Simulation summary

VRuNi2Si5 [Imm2] by DFT-r2SCAN → atomic volume 14 A^3/atom
SrCa3Cu4 [P3m1] by DFT-r2SCAN → atomic volume 28 A^3/atom
La2RuIr3 [P6_3/mmc] by DFT-r2SCAN → atomic volume 19 A^3/atom
Ni6TiGe4 [P-6m2] by HSEsol → atomic volume 12 A^3/atom